Calculated properties

Crystal & Symmetry & Case & Functional & Remark & Ionization potential [eV] \\
\hline
GaAlB2P4 & Cm & (0 1 0) facet, 7.0 Å thick film & hybrid DFT (HSE06) & - & 5.94 \\
InGaSe3 & P2_1/m & nanosheet, 1 ML & rVV10 & doubtful & 5.82 \\
Mg2GeO4 & Pbam & (010) surface, 9.0 Å film & DFT-LDA & - & 6.56 \\
NaLi2AsO4 & Pmn2_1 & (1 1 0) facet, 8.4 Å thick film & HISS & - & 7.36 \\
Sr2CrN3 & P-1 & (0 0 1) facet, 6.0 Å thick film & DFT (r2SCAN) & - & 3.30 \\
CsGeBiBr6 & P312 & (11-20) facet, 3.6 Å thick film & WC & - & 5.91 \\
In2ZrI6 & R-3 & nanosheet, 1 ML & rVV10 & - & 5.70 \\
RaWF6 & R-3m & (11-20) facet, 7.6 Å thick film & r2SCAN+SOC & - & 3.62 \\
TlOCl & - & nanosheet & hybrid DFT (HSE06) & - & 8.41 \\
Cd2HgTe3 & Pmn2_1 & (0 1 0) facet, 13.8 Å thick film & hybrid DFT (HSE06) & - & 5.68 \\
Hf2Sn2PtSe10 & - & nanosheet & HSE12 & - & 6.47 \\
CdZn4SeTe4 & Imm2 & (100) surface, 4.3 Å film & r2SCAN+D3(BJ) & - & 5.66 \\
GeSi5 & P2/c & (0 1 0) facet, 10.9 Å slab, dangling bonds saturated with H & hybrid DFT (HSE06) & doubtful: the cell's symmetry or starting geometry may have kept it from a lower structure & 5.32 \\
W2Se3Te & - & sheet & hybrid DFT (HSE06) & doubtful & 5.41 \\
LaHCl2 & R3m & nanosheet, 3 monolayers & HSE06+D3 & doubtful & 8.35 \\
SrAuSbSe3 & P2_1/m & (0 1 0) facet, 8.0 Å thick film & hybrid DFT (HSE06) & - & 5.31 \\